gaseous Al(CH2SiMe3)Cl2 (name: dichloro(trimethylsilylmethyl)aluminium) was studied in ωB97M-V//ωB97X-D3(BJ), where its Al 3p share of the extra electron's orbital in the relaxed anion equals 42 %, its Al 3s share of the extra electron's orbital in the relaxed anion equals 27 %, its Cl 3p share of the extra electron's orbital in the relaxed anion equals 12 %, its C 2p share of the extra electron's orbital in the relaxed anion equals 6 %, its share of the extra electron's orbital in the relaxed anion that lies outside the free atoms' occupied shells equals 7 % and its root-mean-square radius of the extra electron's orbital in the relaxed anion equals 2.2 Å.
A Si atom (bonded to 2 Cl, and to 2 Ni of the surface) of intact adsorbed SiH2Cl2 on bare NiAl(110) surface (θ = 1.08 nm⁻²) was studied in PBEsol ΔSCF on r²SCAN+rVV10 geometries (remark: its lab check passed, but had no case like this; partly dissociated, with a bond stretched by over 18%), where its core-level Si 2p3/2 binding energy (from the Fermi level, calibrated to one measured line) equals 101.41 eV.